Calculated properties

Crystal  Space group  Case  Theory  Remark  Result
Fe2S3  R-3c, #167  -  r²SCAN+rVV10  doubtful  near-Fermi-level density of states (DOS, window half-width ≈ 0.2 eV) 0.227 states/eV per atom
HfTi2  P-6m2, #187  (11-20) surface, thickness t = 9.3 Å  GGA-PBEsol  -  near-Fermi-level density of states (DOS, window half-width ≈ 0.2 eV) 1.556 states/eV per atom
TaSTe  R3m  -  optB86b-vdW  -  near-Fermi-level density of states (DOS, window half-width ≈ 0.2 eV) 0.899 states/eV per atom; average electron speed at the Fermi level 2.328 10⁵ m/s
RuNiSi2  -  (110) film, t ≈ 8 Å, outermost Ru atoms replaced with V  r²SCAN+rVV10  -  near-Fermi-level density of states (DOS, window half-width ≈ 0.2 eV) 0.378 states/eV per atom; spin polarisation of the electronic states near the Fermi level -4.79 %; largest atomic spin magnetic moment 1.697 Bohr magnetons
W3Ge2Si4  Fmm2, #42  (010) surface, thickness t = 20.6 Å  GGA-PBEsol  -  near-Fermi-level density of states (DOS, window half-width ≈ 0.2 eV) 0.405 states/eV per atom
RuRhAl2  -  (110) film, thickness: approx. 10 Å  r²SCAN  -  near-Fermi-level density of states (DOS, window half-width ≈ 0.2 eV) 0.527 states/eV per atom
1T-PtSe2  P-3m1, #164  sheet, 5 layers thick  LDA  -  near-Fermi-level density of states (DOS, window half-width ≈ 0.2 eV) 0.217 states/eV per atom
LaMnSi2  Cmcm, #63  (001) surface, thickness t = 8.1 Å  GGA-PBE  -  near-Fermi-level density of states (DOS, window half-width ≈ 0.2 eV) 0.648 states/eV per atom; spin polarisation of the electronic states near the Fermi level -12.49 %; largest atomic spin magnetic moment 2.949 Bohr magnetons
SnGe  C2/m  (100) surface, 16.1 Å film  r²SCAN+rVV10  -  near-Fermi-level density of states (DOS, window half-width ≈ 0.2 eV) 0.406 states/eV per atom
ZrN  P63/mmc  -  GGA-PBE  -  near-Fermi-level density of states (DOS, window half-width ≈ 0.2 eV) 0.264 states/eV per atom
anti-CdI2-type Ta2C  -  (10-10) surface, thickness t = 10.7 Å  rev-vdW-DF2  -  near-Fermi-level density of states (DOS, window half-width ≈ 0.2 eV) 0.682 states/eV per atom
ScAgGe  P-62m, #189  (10-10) surface, thickness t = 15.7 Å  GGA-PBE  -  near-Fermi-level density of states (DOS, window half-width ≈ 0.2 eV) 0.396 states/eV per atom
PdAuSn2  P-3m1  (11-20) surface, 8.3 Å film  GGA-PBE  doubtful  near-Fermi-level density of states (DOS, window half-width ≈ 0.2 eV) 0.528 states/eV per atom
Nb2W5  C2/m, #12  (001) surface, thickness t = 15.7 Å  GGA-PBEsol  -  near-Fermi-level density of states (DOS, window half-width ≈ 0.2 eV) 0.671 states/eV per atom
alpha-WSi2  -  (001) surface, thickness t = 3.9 Å  WC  -  near-Fermi-level density of states (DOS, window half-width ≈ 0.2 eV) 1.105 states/eV per atom
ordered In0.8Ga0.2Bi  I-4m2, #119  (100) surface, thickness t = 7.2 Å  GGA-PBE  doubtful  near-Fermi-level density of states (DOS, window half-width ≈ 0.2 eV) 0.142 states/eV per atom
ordered PtS0.5Te0.5  P2_1/m, #11  (010) surface, thickness t = 5.7 Å  GGA-PBEsol  -  near-Fermi-level density of states (DOS, window half-width ≈ 0.2 eV) 0.665 states/eV per atom
NbW3S4Se4  R3m, #160  sheet, 2 layers thick  PBE+D3(BJ)  -  near-Fermi-level density of states (DOS, window half-width ≈ 0.2 eV) 0.388 states/eV per atom
CePt2Si2  P4/nmm, #129  (100) surface, thickness t = 8.4 Å  GGA-PBEsol  doubtful  near-Fermi-level density of states (DOS, window half-width ≈ 0.2 eV) 1.499 states/eV per atom
purple plague (AuAl2)  Fm-3m, #225  -  WC  -  near-Fermi-level density of states (DOS, window half-width ≈ 0.2 eV) 0.306 states/eV per atom; average electron speed at the Fermi level 10.90 10⁵ m/s
rutile WO2  P4_2/mnm, #136  (100) surface, thickness t = 12.3 Å  GGA-PBE  -  near-Fermi-level density of states (DOS, window half-width ≈ 0.2 eV) 0.324 states/eV per atom
fcc Ru  -  -  r²SCAN  -  near-Fermi-level density of states (DOS, window half-width ≈ 0.2 eV) 1.036 states/eV per atom; average electron speed at the Fermi level 7.105 10⁵ m/s
AuIn2  P4/nmm, #129  -  GGA-PBE  -  near-Fermi-level density of states (DOS, window half-width ≈ 0.2 eV) 0.392 states/eV per atom
B2 PdCu  Pm-3m  (110) surface, 8.5 Å film  GGA-PBE  doubtful  near-Fermi-level density of states (DOS, window half-width ≈ 0.2 eV) 0.712 states/eV per atom
AuGaTe2  R3m  -  GGA-PBE  -  near-Fermi-level density of states (DOS, window half-width ≈ 0.2 eV) 0.268 states/eV per atom; average electron speed at the Fermi level 4.385 10⁵ m/s
NiAgAl2  R3m, #160  -  GGA-PBE  -  near-Fermi-level density of states (DOS, window half-width ≈ 0.2 eV) 0.496 states/eV per atom; average electron speed at the Fermi level 5.273 10⁵ m/s
Zr2NbN3  P-3m1, #164  (10-10) surface, thickness t = 5.5 Å  GGA-PBE  -  near-Fermi-level density of states (DOS, window half-width ≈ 0.2 eV) 0.621 states/eV per atom
Ta3Ge4Si2  C2, #5  -  GGA-PBEsol  doubtful  near-Fermi-level density of states (DOS, window half-width ≈ 0.2 eV) 0.365 states/eV per atom
ZrSnS2Se2  Pm  sheet, 2 layers  r²SCAN  -  near-Fermi-level density of states (DOS, window half-width ≈ 0.2 eV) 0.123 states/eV per atom
InSb  Pmmn, #59  (010) surface, thickness t = 14.6 Å  LDA  -  near-Fermi-level density of states (DOS, window half-width ≈ 0.2 eV) 0.468 states/eV per atom
CaMn2Ge2  I4/mmm  (100) surface, 3.9 Å film  LDA  -  near-Fermi-level density of states (DOS, window half-width ≈ 0.2 eV) 0.967 states/eV per atom; spin polarisation of the electronic states near the Fermi level -36.53 %; largest atomic spin magnetic moment 3.472 Bohr magnetons
HfZrN2  P4/mmm  (110) surface, 6.9 Å film  GGA-PBEsol  -  near-Fermi-level density of states (DOS, window half-width ≈ 0.2 eV) 0.323 states/eV per atom